Calculations on PbW3 (space group Pm-3n) with N12 yield a near-Fermi-level density of states (DOS, window half-width ≈ 0.2 eV) of 0.591 states/eV per atom, a Voigt–Reuss–Hill shear modulus of 100.7 GPa, a VRH Young's modulus of 265.3 GPa, a C11 of 415.5 GPa, a C12 of 155.8 GPa and a C44 of 84.85 GPa.
Calculations on 4H-ZnS (+1% (11-20) biaxial strain) with r²SCAN yield a median photon energy hν for optical transitions of 6.792 eV, a strain energy Es of 1.586 meV atom⁻¹ and a half-trace of the in-plane stress tensor (compression negative) of 1.433 GPa.
With HSE06, we obtain for TlSeS (space group P21/c) a ΔEf of -0.03 eV atom⁻¹.
Calculations on CdSiCl6 (space group R-3) with PET-MAD-S 1.6 (machine-learned potential) (remark: without LO-TO splitting) yield a highest phonon wavenumber at q = 0 (without LO–TO splitting) of 369 1/cm.